{"compound": "IGZO", "space_group": "P2/m, no. 10", "system": "complex formed by a Mg-on-Zn substitution and an O-site vacancy, ordered cation arrangement, at the O site with 3 In and 1 Zn nearest neighbours, mean distance 2.12 Å, net magnetization 1 μB in charge state +1 and 0 μB in charge state 0, metastable structure in charge state 0", "method": "DFT-r2SCAN", "remark": "one charge is never the lowest (negative U); the pair isn't bound at some charges; this method missed its lab check", "(+1/0) thermodynamic transition level above the valence band edge [eV]": 1.59, "(+1/0) thermodynamic transition level below the conduction band edge [eV]": 0.20}
{"compound": "reaction Ru(tmm)(CO)3* + O* → Ru(CO)3* + CH2C(CH2)CH2O* on Ru(0001) precovered with 10.1 O per nm²", "system": "1.59 nm² cell, tmm: trimethylenemethane", "method": "harmonic transition-state theory on optB88-vdW//rev-vdW-DF2", "remark": "the same calculation in rev-vdW-DF2 missed its lab check on clean surfaces' barriers; the barrier may be far too high, as the path may not begin at the reactant's lowest pose; the barrier may be too low, as DFT didn't follow the whole path; DFT didn't follow the whole path; may be too fast, as any rise to the separated fragments isn't counted", "200 °C forward rate constant per site at unit coverages, log10(k/s⁻¹)": -9.8, "300 °C forward rate constant per site at unit coverages, log10(k/s⁻¹)": -5.8, "400 °C forward rate constant per site at unit coverages, log10(k/s⁻¹)": -3.0}
{"compound": "pristine Cu(111)", "system": "C atom (bonded to 3 H and Al, and to Cu of the surface) of intact adsorbed AlMe3, adsorbed at an areal density of 1.14/nm²", "method": "RPBE ΔSCF on r2SCAN+rVV10 geometries", "remark": "its lab check passed, but had no case like this", "C 1s BE (vs. E_F, one-point calibration to experiment) [eV]": 283.50}
{"compound": "reaction WH2(g) + e⁻ → WH(g) + H⁻(g)", "method": "CCSD(T)//ωB97X-D3(BJ)", "remark": "not checked against measurements", "0 K thermochemical threshold energy [eV]": 2.09}
{"compound": "SiMe2Cl2 adsorbed on bare Si(100), with buckled dimers (p(2×2))", "system": "coverage 0.85 per nm², reacted: split into SiC2H6Cl (on Si) and Cl (on Si), 1 Si-Cl bond opened", "method": "RPBE-D3//r2SCAN+rVV10", "remark": "the same calculation in r2SCAN+rVV10 missed its lab check; other products may be lower", "reactive adsorption energy from the gas (negative if exothermic) [eV]": -2.14}
{"compound": "bare W(110)", "system": "reaction Hf(NEtMe)4 → Hf(NEtMe)3* + NEtMe* (Hf(NEtMe)4 = tetrakis(ethylmethylamido)hafnium) at a full inhibitor layer of butanal (bound by butanal → C4H7O* + ½ H2; 4.0 per nm²), 1.48 nm² cell, gas at 10 Pa", "method": "transition-state theory on r2SCAN+rVV10", "remark": "not checked against measurements; from a constrained structure, not a true saddle; the inhibitors move aside, over an unknown barrier; with estimated vibrations", "log10 of the frequency factor for reaction of the adsorbed molecule in s⁻¹ at 250 °C": 9.6, "base-10 logarithm of the unimolecular rate constant from the adsorbed state in s⁻¹ at 250 °C": -28.9}
{"compound": "methylated a-SiO2 representing SiOCH, with surface densities of 2.8 nm⁻² for Si-CH3 and 1.4 nm⁻² for OH", "system": "reaction O-H* + Ta(NMe2)5 → O-Ta(NMe2)4* + HNMe2 (Ta(NMe2)5 = pentakis(dimethylamido)tantalum) at a full inhibitor layer of (dimethylamino)trimethylsilane (bound by SiMe3(NMe2) + H* → SiC3H9* + C2H7N; 0.7 per nm²), lateral cell area 1.45 nm², under 10 Pa of gas", "method": "transition-state theory on rev-vdW-DF2//r2SCAN+rVV10", "remark": "not checked against measurements; one patch of a glass that a learned potential made; the slab may have a lower form; with estimated vibrations", "Arrhenius parameter E_a for the rate constant from the adsorbed state at 250 °C [eV]": 0.85, "base-10 logarithm of the unimolecular rate constant from the adsorbed state in s⁻¹ at 250 °C": 5.6, "log10(k_−1/s⁻¹) for the reverse step at 250 °C": 6.1, "log10 of the reactive sticking coefficient at 250 °C": -8.5}
{"compound": "InP (F-43m) with 6.25% of the P atoms replaced by Se (1.2×10²¹ cm⁻³)", "system": "periodic dopant array, charge state q = 0, cell fixed to the undoped r2SCAN+rVV10 lattice, no SOC", "method": "LAK on r2SCAN geometries", "remark": "the same calculation in HSE06 missed its lab check", "rigid-band blue shift of the absorption edge of the undoped host at the same electron density [eV]": 1.008, "electron optical mass (pristine host, rigid-band model, same carrier concentration) [m_e]": 0.326, "unscreened plasma frequency ħω_p (rigid-band model of the undoped host, same electron density) [eV]": 2.28}
{"compound": "CH2NH2* → CH2NH* + H* on the Si-terminated CoSi2(111) surface", "method": "optB88-vdW//rev-vdW-DF2", "remark": "not checked against measurements", "reaction energy for separately adsorbed reactants and products [eV]": -0.36}
{"compound": "the reaction MoO2Cl* → MoOCl* + O* on Si-terminated Mo3Si(110)", "method": "rev-vdW-DF2", "remark": "this method missed its lab check; the barrier may be far too high, as the path may not begin at the reactant's lowest pose", "activation energy from the adsorbed reactant [eV]": 0.81}
{"compound": "bare Mo(110)", "system": "bis(tert-butylimido)bis(dimethylamido)molybdenum adsorbed on a full inhibitor layer of aniline (bound by aniline → C6H6N* + ½ H2; 2.6 per nm²), less one molecule per cell,, 1.54 nm² cell", "method": "optB88-vdW//r2SCAN+rVV10", "remark": "not checked against measurements", "adsorption energy for molecular (undissociated) adsorption, negative if favourable [eV]": -1.21}
{"compound": "a C dangling bond (backed by three Si) near the interface of SiO2 on the polar faces of 4H-SiC", "system": "0.8 Å into the 4H-SiC from interface 2, the C face, (000-1), of 4H-SiC against SiO2, total charge 0, reaction: C• + H2 → C-H + H", "method": "LC-ωPBE", "remark": "one path at one site in one model; the products have a lower arrangement; the same calculation in HSE06 missed its lab check", "final-state energy on the reaction path, measured from the unreacted neutral dangling bond and isolated H2 [eV]": 0.47}
{"compound": "wurtzite-type AlN containing O at 6.25% of anion sites and charge-balancing cation vacancies at 2.08% of cation sites", "system": "Al47N45O3 supercell, +3% biaxial strain in the (0001) film plane", "method": "DFT-PBEsol", "remark": "the same calculation in r2SCAN+rVV10 missed its lab check", "k_t² [%]": 17.4}
{"compound": "gaseous NbF5(AsH3)⁻", "system": "doublet, anion of: (arsine)pentafluoroniobium", "method": "ωB97X-D3(BJ)", "smallest niobium–fluorine internuclear separation (central atom to ligand) [Å]": 1.917, "maximum centre-to-ligand Nb–F distance [Å]": 1.990, "niobium–arsenic distance [Å]": 2.784, "narrowest As–Nb–F angle [°]": 75, "largest ∠As–Nb–F [°]": 177, "smallest F–Nb–F valence angle [°]": 90}
{"compound": "pristine Co(0001)", "system": "C atom (bonded to 3 H and C) of intact adsorbed MeCHO, adsorbed at an areal density of 1.19/nm²", "method": "r2SCAN ΔSCF on r2SCAN+rVV10 geometries", "C 1s BE (vs. E_F, one-point calibration to experiment) [eV]": 284.52}
{"compound": "the gas-phase dissociative electron attachment e⁻ + PdCpF → PdCp + F⁻", "method": "ωB97M-V//ωB97X-D3(BJ)", "remark": "not checked against measurements; a ground state's spin is unsure; a structure keeps a stray imaginary mode", "0 K thermochemical threshold energy [eV]": 0.25}
{"compound": "As-substituted 4H-SiC (P63mc, 2.08% of C atoms replaced, dopant density 1.0×10²¹ cm⁻³)", "system": "uncharged dopants in a regular array, each on a hexagonal site next to 4 silicon atoms, r2SCAN lattice as before doping, 3m symmetry at the dopant, SOC ignored", "method": "HSE06 on r2SCAN geometries", "remark": "this method missed its lab check; another form is close in energy, and other methods may prefer it", "electron optical mass parallel to c for the rigid-band host at equal carrier concentration [m_e]": 0.616, "optical mass tensor component normal to c for undoped host bands rigidly filled to the same electron density [m_e]": 0.364}
{"compound": "a-In–Ga–Zn–O with cation ratio In:Ga:Zn = 2:1:2", "system": "In atom (neighbours O at 2.09, 2.14, 2.17, 2.18, 2.29 and 2.29 Å; nearest metal Ga at 3.10 Å; 4.94 Å from the defect) at an O vacancy (charge +1; the missing O was bonded to 1 In, 1 Ga and 1 Zn; nearest metals Ga at 1.9 Å, Zn at 2.1 Å, Zn at 2.6 Å, In at 3.0 Å and Ga at 3.7 Å)", "method": "LAK on r2SCAN geometries", "remark": "a learned potential made the glass; this form is never the stable one in HSE06", "site-projected s spin magnetisation (PAW sphere) [electrons]": 0.003, "atomic p spin population (PAW sphere) [electrons]": 0.003, "net spin of d character in the atom's projector augmented-wave sphere [electrons]": 0.001}
{"compound": "electron-induced heterolytic cleavage PH2(NCO) → PH(NCO)⁺ + H⁻ in the gas phase", "method": "B2GP-PLYP-D3(BJ)//ωB97X-D3(BJ)", "remark": "not checked against measurements", "0 K thermochemical threshold energy [eV]": 11.17}
{"compound": "Pca2₁ HfO2 with Ce on 12.5% of the cation sites, clustered on neighbouring sites", "system": "fully relaxed Hf28Ce4O64 supercell", "method": "DFT-r2SCAN", "remark": "not checked against measurements", "polycrystalline bulk modulus in the Hill approximation [GPa]": 212, "modulus of rigidity (Hill average) [GPa]": 106}
{"compound": "*Al(CH3)2Cl2 + *CoCl → *Al(CH3)Cl2 + *Co(CH3)Cl on the mixed Al/Co-terminated CoAl(110) surface", "method": "harmonic transition-state theory on rev-vdW-DF2", "remark": "this method missed its lab check on barriers; further bonds break past the saddle", "common logarithm of the rate constant of the back reaction in s⁻¹ per site, at 300 °C and unit coverages": 10.7}
{"compound": "the transition state of the gas-phase protolysis Al(CH3CH(CH3)O)(CH3)2 + HCOOH → Al(CH3CH(CH3)O)(HCOO)(CH3) + CH4", "system": "singlet path", "method": "ωB97X-D3(BJ)", "length of the forming H–C bond [Å]": 1.50, "Mayer bond order of the developing hydrogen–carbon bond": 0.38}
{"compound": "amorphous InGaO_x (In/Ga = 1/5)", "system": "Ga atom (bonded to 5 O; to 4 O without the defect; 2.67 Å from the defect) at an O vacancy (charge 0; the missing O was bonded to 3 Ga; nearest metals Ga at 1.4 Å, Ga at 1.5 Å, Ga at 2.3 Å, Ga at 2.7 Å and Ga at 3.4 Å)", "method": "HSE06 on r2SCAN geometries", "remark": "such values missed their lab check; a learned potential made the glass; includes a lasting rearrangement of the glass", "nuclear quadrupole coupling constant C_Q of ⁷¹Ga [MHz]": 21.0}
{"compound": "gaseous HfCl2(O2CH)", "system": "name: dichloro(formato)hafnium", "method": "ωB97M-V//ωB97X-D3(BJ)", "remark": "not checked against measurements", "IP_ad [eV]": 6.66}